{"compound": "Sc4ZrAg5", "space_group": "P4/mmm", "method": "vdW-DF3-opt1", "calculated VBM–CBM gap [eV]": 0.0}
{"compound": "Ga₃Al₄N₃As₄", "space_group": "Imm2", "method": "DFT-r2SCAN", "average DOS within approximately ±0.4 eV of the Fermi level [states/eV per atom]": 0.101}
{"compound": "NiAg₂Al₃", "space_group": "P3m1", "method": "PBEsol+DMFT", "largest long-lived d-shell local moment in the paramagnetic state [μB]": 0.081, "maximum short-time (τ = 0) d-shell moment [μB]": 0.955, "mass enhancement m*/m": 1.175}
{"compound": "MoPt3", "space_group": "Pmmn", "method": "DFT-r2SCAN", "volume [A^3/atom]": 15}
{"compound": "TiWPt₂Si₄", "space_group": "P2/m", "method": "DFT-r2SCAN", "volume [A^3/atom]": 15}
{"compound": "Ba₃SrMg₄", "space_group": "P4/mmm", "method": "DFT-PBEsol", "calculated VBM–CBM gap [eV]": 0.0}
{"compound": "CIN", "space_group": "Pmmn", "method": "HSE06+D3", "calculated VBM–CBM gap [eV]": 5.4}
{"compound": "Sr2TeSe2", "space_group": "I4/mmm", "system": "at 4 GPa", "method": "M08-HX", "calculated smallest valence-to-conduction band gap at the same k-point [eV]": 4.526}